- scission of surface-bound CH2CH into surface-bound CH2 and CH on the Co/Si termination of CoSi2(110): RPBE//rev-vdW-DF2 (remark: not checked against measurements) reaction energy at infinite separation of the adsorbed species -0.04 eV